## Mg3HfZr12 (space group P4/mmm), neutral Mg antisite on the Zr site (site 5 of 5), 32-atom supercell
PBEsol results
D(E) averaged from about 0.4 eV below to about 0.4 eV above EF: 1.115 states/eV per atom

## Fe3Pd4Ni (space group I4/mmm)
BEEF-vdW results
D(E) averaged from about 0.4 eV below to about 0.4 eV above EF: 0.853 states/eV per atom
spin polarisation of the electronic states near the Fermi level: -64.08 %
maximum site-projected spin moment: 3.109 Bohr magnetons

## HfPdSn (space group P63mc), Mo substituting for Hf, 1 in 12
r2SCAN results
D(E) averaged from about 0.4 eV below to about 0.4 eV above EF: 0.296 states/eV per atom

## TiNb2Sb (space group P4_2/mmc), neutral Ti antisite on the Nb site, 32-atom supercell
optB88-vdW results
D(E) averaged from about 0.4 eV below to about 0.4 eV above EF: 1.142 states/eV per atom

## Y2RuNi3P4 (space group P-4m2)
optB86b-vdW results
D(E) averaged from about 0.4 eV below to about 0.4 eV above EF: 0.454 states/eV per atom

## Mo2RhPt (space group P4/mmm), neutral Mo vacancy, 32-atom supercell
r2SCAN+SOC results
D(E) averaged from about 0.4 eV below to about 0.4 eV above EF: 0.705 states/eV per atom

## Ti3In (space group Pm-3m), In-site Ge, sublattice concentration 1/8
r2SCAN+SOC results
D(E) averaged from about 0.4 eV below to about 0.4 eV above EF: 1.231 states/eV per atom

## YFeIn5 (space group P4/mmm), neutral Y antisite on the In site (12-fold site), 28-atom supercell
PBEsol results
D(E) averaged from about 0.4 eV below to about 0.4 eV above EF: 0.543 states/eV per atom
total magnetization of the cell: 0.000 Bohr magnetons
maximum site-projected spin moment: 1.953 Bohr magnetons

## rock-salt ZrC (space group Fm-3m), Pb substituting for Zr, 1 in 16
r2SCAN+SOC results
D(E) averaged from about 0.4 eV below to about 0.4 eV above EF: 0.189 states/eV per atom

## Ca2Au3InGa4 (space group P-4m2), neutral Ca antisite on the Au site (5-fold site), 30-atom supercell
r2SCAN results
D(E) averaged from about 0.4 eV below to about 0.4 eV above EF: 0.377 states/eV per atom

## Cu5AlP (space group P4/mmm), neutral Cu vacancy (12-fold site), 28-atom cell
PBEsol results
D(E) averaged from about 0.4 eV below to about 0.4 eV above EF: 0.326 states/eV per atom

## Ta2W3S10 (space group Cm)
rVV10 results
D(E) averaged from about 0.4 eV below to about 0.4 eV above EF: 0.355 states/eV per atom

## TaWS2Se2 (space group R3m)
r2SCAN+rVV10 results
D(E) averaged from about 0.4 eV below to about 0.4 eV above EF: 0.344 states/eV per atom

## NbPtSi (space group Pnma), Pt-site Fe, sublattice concentration 1/8
PBEsol results
D(E) averaged from about 0.4 eV below to about 0.4 eV above EF: 0.555 states/eV per atom

## Y3CuAl3Si2 (space group P31m), Al-site Ga, sublattice concentration 1/9
HSE12s results
D(E) averaged from about 0.4 eV below to about 0.4 eV above EF: 0.330 states/eV per atom

## Nb3MoCo8 (space group Cm), neutral Nb antisite on the Co site (site 6 of 6), 36-atom supercell
HSEsol results
D(E) averaged from about 0.4 eV below to about 0.4 eV above EF: 0.815 states/eV per atom